First-principles data

TASK on r²SCAN geometries gives InGaZnO4 (R3m) containing 3.1×10²¹ cm⁻³ of Y_Zn defects (25% of Zn sites) (crystalline, Ga and Zn in distinct layers, ordered neutral dopants, lattice constants fixed at pristine r2SCAN values, SOC neglected) (remark: not checked against measurements) a Fermi level above the conduction band edge (undoped host with as many electrons in jellium) of 1.933 eV.

B3LYP-D4/C-PCM gives the first transition state in the aqueous oxidation of the Si-Ge bond of SiHF2-GeH3 (a cluster model of SiGe) by peracetic acid (3 further explicit waters, etchant at 1 mol/L, multistep oxidation; at this point: Si-O forms and H transfer) a Si-Ge distance (bond to the leaving group) of 2.390 Å, a magnitude of the imaginary frequency of 432 cm-1, a Si-O distance (forming bond) of 2.067 Å and an angle between the forming bond and the bond to the leaving group of 89 degrees.

r²SCAN+rVV10 predicts that a Ta atom (bonded to 5 N, and to O of the surface) of intact adsorbed Ta(NMe2)5 on bare amorphous InGaZnO4 (coverage 0.86 per nm²) (remark: one small patch, and a learned potential made the glass; partly dissociated, with a bond stretched by over 18%; at best metastable, as a reacted form is lower; a bond of the surface opens) has a shortest bond length Ta-N of 2.00 Å, a longest bond length Ta-N of 2.48 Å, a bond length Ta-O (to the surface) of 1.92 Å and a height above the adsorbate-free surface's top heavy atom of 1.5 Å.

r²SCAN molecular dynamics predicts that the recoil ejection of SiCl from the surface of HCl-treated Si(111) (starting termination of one H per top Si, uptake of 0.9 HCl per nm²) (SiCl with 3 Si-Si bonds to the surface given a translational kick straight out along the normal, its Si starting 2.24 Å under the highest atom, in a 1.15 nm² cell at 0 K) (remark: not checked against measurements) has an outward kinetic energy left to the SiCl once it has escaped (estimated after a recoil of 9.623 eV) of 0.53 eV.

RPBE//rev-vdW-DF2 predicts that metal–ligand bond cleavage on Rh(211) (Rh(cyclo[C(CH2)CHCHCHCH])(chd)* → Rh(chd)* + cyclo[C(CH2)CHCHCHCH]*) (chd: 1,3-cyclohexadiene) (remark: a bond is so stretched that an adsorbate may be little more than its pieces; no saddle, as the path falls straight to the products; the top lies below the separated reactants or products) has an energy of the proposed path's top above the adsorbed reactant of -0.08 eV.

DFT (LDA) gives polar orthorhombic (Pca21) Hf0.5Zr0.5O2 with Ge on 3.12% of the cation sites and uncompensated vacancies on 3.12% of the O sites (stress-free, one quasi-random Zr16Hf15GeO62 cell) (remark: not checked against measurements) a Hill bulk modulus of 210 GPa and a Hill shear modulus of 104 GPa.

RPBE//rev-vdW-DF2 gives MoO2Br2(ads) → MoO2Br(ads) + Br(ads) on Mo(110) at a Br precoverage of 3.6 nm⁻² (surface cell area 1.12 nm²) (remark: the layer rearranges into a higher form than its reference, and a lower one may exist; it may split as it lands; the saddle has no imaginary mode on a rigid slab) an activation barrier from the adsorbed reactant of 0.20 eV.

r²SCAN+rVV10 gives silicon-doped ZrO2, monoclinic P21/c polymorph, 6.25% cation-site doping (film constrained in plane to the (001) net of the polar phase, biaxially strained by +2%, own lowest-energy orientation, alloy modeled by one Zr30Si2O64 SQS) a density of 5.626 g/cm³ and an effective polar phonon frequency of 352 cm-1.

scalar-relativistic LDA gives a free pair of neutral molybdenum and lead atoms (lowest electronic state found, relative to the separated-atom limit) (remark: not checked against measurements) an interaction energy (0.4 Å apart) of 7827.9 eV, an interaction energy (0.45 Å apart) of 5467.8 eV, an interaction energy (0.5 Å apart) of 3920.6 eV, an interaction energy (0.6 Å apart) of 2165.5 eV, an interaction energy (0.7 Å apart) of 1262.1 eV and an interaction energy (0.8 Å apart) of 749.1 eV.

r²SCAN+rVV10 predicts that an epitaxial Zn film lattice-matched in plane to the bare TiC(100) substrate has a biaxial misfit strain (positive if stretched) (against bcc (100) at the same volume per atom) of 0.1 %.

CCSD(T)//ωB97X-D3(BJ) predicts that e + TeO2Cl2 → O + TeOCl2+ + 2e (dissociative ionization, gas phase) (remark: not checked against measurements) has a thermochemical threshold energy at 0 K of 12.53 eV.

LAK on r²SCAN geometries gives an O atom (bonded to 1 In and 3 Zn; 2.84 Å from the defect) at an O vacancy holding one H (charge +1; as H on metal; the missing O was bonded to 1 In and 3 Zn; nearest metals Zn at 1.7 Å, In at 2.1 Å, Zn at 2.2 Å, Zn at 2.5 Å and Zn at 3.1 Å) in amorphous In-Zn oxide (In:Zn = 1:3) (remark: such values missed their lab check; a learned potential made the glass) a quadrupole coupling C_Q of ¹⁷O of 2.72 MHz.

PBE0-D3(BJ) on r²SCAN+rVV10 geometries gives the reaction Si-O + HF → Si-F + H-O of one molecule with one Si-O bond in a-SiO2 (one bond chosen for product stability, 1.65 Å long, coordination 4 O at the attacked Si and 2 Si at the leaving O, angle at that O 157°) (remark: a learned potential made the glass) a calculated gap of the cell at Γ (before the molecule comes) of 8.25 eV, a calculated gap of the cell at Γ (with the molecule beside it, before it reacts) of 8.23 eV, a calculated gap of the cell at Γ (at the transition state) of 8.27 eV and a calculated gap of the cell at Γ (in the product) of 8.29 eV.

CCSD(T)//ωB97X-D3(BJ) predicts that the gas-phase addition of SiH4 to MoO2Cl2 to form MoO(SiH3)(OH)Cl2 (remark: not checked against measurements) has a reaction enthalpy at 298 K of 52.4 kJ/mol.

ωB97X-D3(BJ) predicts that gaseous SeI3 (name: selenium triiodide) has a harmonic wavenumber (mode 1 of 6 in ascending order) of 41 cm-1, a harmonic wavenumber (mode 2 of 6 in ascending order) of 59 cm-1, a harmonic wavenumber (mode 3 of 6 in ascending order) of 77 cm-1, a harmonic wavenumber (mode 4 of 6 in ascending order) of 106 cm-1, a harmonic wavenumber (mode 5 of 6 in ascending order) of 168 cm-1 and a harmonic wavenumber (mode 6 of 6 in ascending order) of 277 cm-1.

scalar-relativistic LDA predicts that a free pair of neutral fluorine and chlorine atoms (lowest unrestricted SCF solution located) (remark: unlike r2SCAN's) has a net number of unpaired spins (0.2 Å apart) of 0.00, a net number of unpaired spins (0.25 Å apart) of 0.00 and a net number of unpaired spins (0.35 Å apart) of 0.00.

r²SCAN-D4//ωB97X-D3(BJ) predicts that dissociative electron ionisation of an isolated NbOCl3 molecule giving neutral NbOCl2, Cl⁺ and 2 outgoing electrons (remark: not checked against measurements) has a thermochemical threshold energy at 0 K of 17.64 eV.

r²SCAN+rVV10 with HSE06 band edges predicts that Ni in an interstitial position (Ni_i) in wurtzite CdS [No. 186] (Δμ_i = 0 for all elements, relative to the elemental phases) (remark: a lower state may be missing; not checked against measurements) has a formation energy with Fermi level in mid gap of 1.16 eV and a most stable charge with Fermi level in mid gap of 1 e.

HSE06 (relaxed in HSE06) gives O interstitial in amorphous In-Ga-Zn-O (In:Ga:Zn = 1:3:6) (at a site where it rests at charge 0 as a peroxide ion, with O bonded to Ga at 1.93 Å, Ga at 1.95 Å, and O bonded to Zn at 1.97 Å, Zn at 2.05 Å) (remark: a learned potential made the glass; not checked against measurements, and a related check on crystals missed; one site in one model; includes a lasting rearrangement of the glass) a transition level below conduction band (0/-1) of 1.11 eV, a transition level below conduction band (-1/-2) of 1.34 eV, a transition level above valence band (0/-1) of 1.80 eV and a transition level above valence band (-1/-2) of 1.57 eV.

HSE06 on r²SCAN geometries gives Cd-substituted GaAs (F-43m, Ga-site dopant fraction 6.25%, dopant concentration 1.4×10²¹ cm⁻³) (periodic charge-neutral doping, pristine r2SCAN lattice constants, SOC not included) (remark: not checked against measurements) a Fermi level below the valence band edge (undoped host with as many holes in jellium) of 0.358 eV.

PBEsol + defect scattering theory predicts that off-center substitutional O at the W site in tetragonal tungsten silicide (WSi2) [No. 139] (remark: not checked against measurements; only the initial slope, as a whole at.% may add far less) has a residual resistivity in the dilute limit (averaged over directions) of 72.0 μΩ cm per at.%.

r²SCAN+rVV10 predicts that the surface obtained by adsorbing 2.5 HBr per nm² on bare a-HfO2 (1.20 nm² surface cell) (remark: a rebuilt layer, which a real surface needn't reach; one patch of a glass that a learned potential made) has a mean Bader charge (added Br bonded to 2 Hf) of -0.66 e and a mean Br-Hf bond length (added Br bonded to 2 Hf) of 2.832 Å.

r²SCAN-D4//ωB97X-D3(BJ) predicts that the gas-phase dissociative ionization e⁻ + SiMe(SH) → SiMe⁺ + SH + 2 e⁻ (remark: not checked against measurements) has a thermochemical threshold energy at 0 K of 10.92 eV.

rev-vdW-DF2 gives adsorbed CH2CCH2 on the Ni-terminated (100) surface of δ-Ni2Si (axis convention b < a < c) (remark: this method missed its lab check on binding energies) a harmonic free energy of adsorption at 10 Pa (200 °C) of -0.45 eV, a harmonic free energy of adsorption at 10 Pa (300 °C) of -0.19 eV and a harmonic free energy of adsorption at 10 Pa (400 °C) of 0.07 eV.